Calculated properties

Q: What does r2SCAN+rVV10 give for Hf0.75Zr0.25O2:Mg (3.12 cat%) in the monoclinic P21/c phase with compensating V_O on 1.56% of sites (stress-free, one quasi-random Hf23Zr8MgO63 cell)?
A: The εr^S (static, mean) is 17.5, the smallest eigenvalue of the static εr tensor at zero strain change is 14.7, the intermediate principal value of the clamped static dielectric tensor is 18.2 and the largest principal static εr at constant strain is 19.5.

Q: What does LAK on r2SCAN geometries give for an O atom (neighbours Zn at 1.90 Å (which has 4 O), Zn at 2.01 Å (4 O), Zn at 2.03 Å (4 O), In at 2.29 Å (5 O); 3.36 Å from the defect) at an O vacancy (charge +2; the missing O was bonded to 2 In and 2 Zn; nearest metals In at 2.1 Å, Zn at 2.4 Å, In at 2.6 Å, Zn at 2.8 Å and Zn at 2.8 Å) in amorphous In-Ga-Zn oxide (In:Ga:Zn = 5:1:3) (remark: such values missed their lab check; a learned potential made the glass; includes a lasting rearrangement of the glass)?
A: The electric quadrupole coupling constant C_Q of the O-17 nucleus is 4.01 MHz and the electric field gradient asymmetry parameter is 0.70.

Task: estimate the r2SCAN+rVV10 result for uncharged 180° DW, SnS-type monolayer SiS (started on a row with an upper metal, two walls per 6 cells) (remark: not checked against measurements; the wall may be at a saddle, and functionals differ widely).
Answer: domain wall energy (negative if stripe domains are favored) 331.91 meV/Å and maximum polar displacement within a domain as a fraction of the single-domain value 1.06

Task: estimate the DFT (PBEsol) result for polar Pca2₁ HfO2 containing Sc on 6.25% of cation sites together with compensating O-site vacancies on 1.56% of O sites ((111) film at -2% biaxial strain, one quasi-random Hf30Sc2O63 cell, uniform polarization reversal with oxygen crossing the cation planes, through Pbcm) (remark: the same calculation in r2SCAN+rVV10 missed its lab check; real films switch at far lower fields).
Answer: forward intrinsic coercive field (maximum-slope estimate from the switching path) 19.1 MV/cm and intrinsic Ec from the steepest slope of the path (backward) 20.4 MV/cm

Task: estimate the DD-RSH-CAM result for Ge on Zn's site in zinc-blende ZnS in F-43m.
Answer: nearest-neighbor Ge-S distance (charge state +2) 2.23 Å, germanium displacement from the lattice site in the +2 charge state 0.01 Å, nearest-neighbor Ge-S distance (charge state +1) 2.36 Å, germanium displacement from the lattice site in the +1 charge state 0.06 Å, nearest-neighbor Ge-S distance (charge state 0) 2.48 Å and germanium displacement from the lattice site in the 0 charge state 0.41 Å

Task: estimate the DD-PBE0 on HSE06 geometries result for the complex formed by Sr on the Hf site and W on the Hf site in monoclinic hafnium(IV) oxide in P2_1/c, no. 14 (charge -2, spin 1, about C1 symmetry, nucleus: Hf with 7 O at 2.04 to 2.24 Å, 3.53 Å from the atom with the most spin) (remark: hardly checked against measurements for such a metal; the isotropic part lacks core polarization).
Answer: isotropic component of the ¹⁷⁷Hf hyperfine tensor 4.39 MHz and ¹⁷⁷Hf dipolar HFC A_dip (A∥ = A_iso + 2A_dip) 0.21 MHz

Q: What does rev-vdW-DF2 give for subsurface interstitial Cl under the Si-terminated NbSi2(10-12) surface (1.0 Cl atoms/nm², most stable site 2.15 to 4.3 Å deep) (remark: metastable, as a structure with a displaced host atom lies over 1 eV lower)?
A: The perpendicular height of chlorine measured from the outermost atoms of the clean surface is -4.27 Å, the shortest Cl–Si distance is 2.24 Å, the shortest Cl–Nb distance is 2.30 Å and the Bader charge on Cl is -1.04 e.

Task: estimate the HSE06 on r2SCAN geometries result for an O atom (bonded to 2 Ga and 1 Zn; 2.95 Å from the defect) at an O vacancy holding one H (charge +1; as H on metal; the missing O was bonded to 1 In, 1 Ga and 2 Zn; nearest metals Zn at 1.9 Å, Zn at 1.9 Å, In at 2.2 Å, Ga at 2.5 Å and Ga at 3.6 Å) in amorphous InGaZnO_x (In/Ga/Zn molar ratio 1/4/1) (remark: such values missed their lab check; a learned potential made the glass).
Answer: electric quadrupole coupling constant C_Q of the O-17 nucleus 3.93 MHz

Task: estimate the DD-r2SCAN result for Co on the Ti site in tetragonal strontium titanium trioxide (net spin 4 μB at charge -1 and 3 μB at charge -2) (remark: a real capture probably passes through an excited state; depends on the cell's size; may include a distortion of the host itself; such barriers missed their lab check, and real ones can be far lower).
Answer: classical barrier for electron capture at charge state -1 (configuration-coordinate diagram) 0.15 eV, Marcus barrier height for electron trapping at the defect with charge -1 0.17 eV and Marcus activation energy for hole capture by the defect in charge state -2 0.28 eV

Task: estimate the rev-vdW-DF2 result for the band of the Si-O stretch of OH bonded to Si (mixed with the motion of the slab's own bonds; 2 modes per cell) at the reacting site before the step O-H* + HfCl4 → O-HfCl3* + HCl on α-cristobalite SiO2(101) with 2.4 OSiMe3 and 2.4 OH per nm² (1.6 nm² cell) (remark: not checked against measurements; one of several forms of this termination).
Answer: absolute IR intensity A per cell (E-field perpendicular to the surface) 18 km/mol

Task: estimate the r2SCAN-D4//ωB97X-D3(BJ) result for the product adduct in the gas-phase ligand-exchange reaction of MoH(O)2F with SiH4 to give MoH2(O)2 and SiH3F (singlet) (remark: not checked against measurements).
Answer: enthalpy relative to the separated reactants at 298 K 7.5 kJ mol⁻¹

Task: estimate the r2SCAN meta-GGA result for a V_O complex with 2 N replacing 2 neighboring O, near the a-HfO2/a-SiO2 interface (0.3 Å into the amorphous HfO2 from interface 1) (remark: one site in one model; a metastable level in HSE06; involves a charge at which two N have bonded as N2 or its anion; the defect moves or rebonds away from this site; a nearby site is lower; a lower state of another sort isn't counted; includes a wider rearrangement of the stack; an unsure charge correction; the same calculation in HSE06 missed its lab check).
Answer: thermodynamic transition level ε(+4/+3) relative to the valence band maximum of amorphous HfO2 4.03 eV

Task: estimate the binary-encounter-Bethe (BEB) theory on G0W0 levels//ωB97X-D3(BJ) result for gaseous PbOF (name: fluorooxolead) (remark: not checked against measurements; too low, as an outer core shell is left out).
Answer: Maxwellian electron-impact ionization rate coefficient at Te = 2 eV 1.1e-16 m³/s, Maxwellian electron-impact ionization rate coefficient at Te = 3 eV 1.1e-15 m³/s, Maxwellian electron-impact ionization rate coefficient at Te = 5 eV 7.7e-15 m³/s and Maxwellian electron-impact ionization rate coefficient at Te = 10 eV 4.2e-14 m³/s

Task: estimate the ωB97M-V/SMD//B3LYP-D4 result for the first intermediate in the aqueous cleavage of the Si-Si bond of Si(OH)3-Si(SiH3)2GeH3 (a cluster model of SiGe) by OH⁻ (3 further explicit waters, etchant at 1 mol/L, associative path; at this point: adduct).
Answer: Si(central)–Si(leaving) Wiberg index 0.78, q_IAO(central Si) 1.60 e and IAO charge q(Si) of the leaving atom -0.25 e

Q: What does HSE06+D3(BJ) give for a W vacancy near the interface of amorphous HfO2 on monolayer WS2 (3.1 Å into the monolayer WS2 from interface 2, at a site bonded to 6 S) (remark: one site in one model; a metastable level; the carrier is trapped on other atoms nearby; this method missed its lab check)?
A: The frozen-geometry 0 → -1 transition level above the valence-band top of monolayer WS2 is 0.92 eV, the Franck-Condon shift in the final state of the 0 → -1 charge transition is 0.22 eV, the frozen-geometry -1 → 0 transition level above the valence-band top of monolayer WS2 is 0.48 eV, the Franck-Condon shift in the final state of the -1 → 0 charge transition is 0.21 eV and the offset ΔQ of the potential energy minima in the configuration coordinate diagram, 0/-1 is 1.8 amu^½ Å.

Q: What does DD-PBE0 on HSE06 geometries give for the complex formed by Cl on the O site and an interstitial H atom in m-zirconium(IV) oxide (charge +1, spin 1/2, on the O site with 3 Zr at a mean 2.09 Å, about C1 symmetry, nucleus: Zr with 7 O at 2.05 to 2.29 Å, 3.17 Å from the atom with the most spin) (remark: hardly checked against measurements for such a metal; this charge is never the stable one; the orbital term is left out, and may be large; the isotropic part lacks core polarization)?
A: The ⁹¹Zr anisotropic hyperfine coupling constant b (A∥ = a + 2b) is -5.06 MHz.